DFT results

YFeCo4 (space group F-43m) | r²SCAN | net moment 1.51 μB/atom
monoclinic NbAu2SbO6 (space group C2/m) | r2SCANh | volume 14.7 Å³/atom
hexagonal zirconium titanium oxide (ZrTiO2) (space group P-6) | r²SCAN | density 6.06 g/cm³ | energy above competing phases 60 meV/atom | cohesive energy 6.83 eV/atom | states at Fermi level 0.05 per eV per atom
orthorhombic strontium nickel hafnium oxide (SrNiHf2O6) (space group Pmn21) | r2SCAN+U (remark: the magnetic order is undecided) | largest atomic moment 1.71 μB | magnetisation 0.00 T | lead of parallel spins over the best other order -1 meV per magnetic atom
Ba3Ni3As4 (space group Imm2) | r²SCAN | net moment 0.00 μB/atom
tetragonal V2NiIn5 intermetallic (space group P4/mbm) | r²SCAN | density 8.04 g/cm³ | energy above competing phases 50 meV/atom | cohesive energy 3.34 eV/atom | states at Fermi level 0.25 per eV per atom
orthorhombic Ni2FeO5B (space group Cmcm) | r2SCAN+U | energy of formation -1.77 eV/atom
monoclinic AlNi4Hg2LiO8 (space group P2/m) | r2SCAN+U | energy of formation -1.42 eV/atom
triclinic barium titanium telluride (Ba2Ti2Te5) (space group P-1) | r²SCAN (remark: the magnetic order is undecided) | largest atomic moment 1.18 μB | magnetisation 0.07 T | size of the spin polarisation at Fermi level 80 % | lead of parallel spins over the best other order 0.0 meV per magnetic atom
tetragonal barium nickel aluminum silicide (BaNiAlSi2) (space group P42/mmc) | r²SCAN | energy of formation -0.36 eV/atom
rhombohedral scandium silicide (Sc7Si3) (space group R-3) | r²SCAN | volume 20.9 Å³/atom
monoclinic FeLi2P4O12 (space group Pc) | HSE06 (remark: the magnetic order is undecided) | net moment 0.00 μB/atom